We ran DFT-PBEsol on CaMgZn$_4$As$_4$ in P2/m, monoclinic and found that its E$_f$ is -0.48 eV per atom. We ran DFT (LDA) on Ta$_3$WC$_4$ in C2/m, monoclinic (C2/m chemical order, 46% hetero-pairs) and found that its E$_f$ is -0.49 eV per atom. When ZrMoO$_5$ in I4mm, tetragonal is calculated with DFT-PBEsol, the E$_f$ is -2.45 eV per atom. When Hf$_2$Ti$_3$NbN$_6$ in Cm, monoclinic is calculated with DFT-r2SCAN, the E$_f$ is -1.79 eV per atom. We ran SevenNet-l3i5 (machine-learned potential) on HfZr$_2$N$_3$ in P-3m1, trigonal and found that its E$_f$ is -1.75 eV per atom. We ran DFT-r2SCAN on In$_2$PBr in P-6m2, hexagonal (remark: doubtful: it includes the strain energy of another functional's geometry) and found that its E$_f$ is -0.30 eV per atom. We ran PET-MAD-S 1.6 (machine-learned potential) on Sn4Ge3C in P-43m and found that its E$_f$ is 0.33 eV per atom. When PtPb$_3$Se$_3$Te in P4/mmm, tetragonal is calculated with PET-OMat-S (machine-learned potential), the E$_f$ is -0.22 eV per atom.